{"formula": "VPtAl2", "sg": "P4/mmm", "xc": "HSE06", "elastic stiffness constant C13 [GPa]": 134.4, "elastic stiffness constant C33 [GPa]": 254.5, "elastic stiffness constant C44 [GPa]": 105.3, "ν (Hill average)": 0.324, "longitudinal sound velocity v_l (polycrystalline) [km s⁻¹]": 5.617, "transverse sound velocity v_t of the polycrystalline aggregate [km s⁻¹]": 2.868}
{"formula": "ordered CsMgAs0.5Sb0.5", "sg": "P4mm", "xc": "N12", "elastic stiffness constant C13 [GPa]": 7.27, "elastic stiffness constant C33 [GPa]": 12.45, "elastic stiffness constant C44 [GPa]": 7.57, "ν (Hill average)": 0.171, "longitudinal sound velocity v_l (polycrystalline) [km s⁻¹]": 2.644, "transverse sound velocity v_t of the polycrystalline aggregate [km s⁻¹]": 1.666}